pair of neutral Cl and Rh atoms in vacuum, lowest electronic state found, unrestricted calculation / scalar-relativistic r2SCAN / Nα − Nβ at R = 1.2 Å 2 / Nα − Nβ at R = 1.3 Å 2 / Nα − Nβ at R = 1.4 Å 2 / Nα − Nβ at R = 1.5 Å 2 / Nα − Nβ at R = 1.6 Å 2 / Nα − Nβ at R = 1.8 Å 2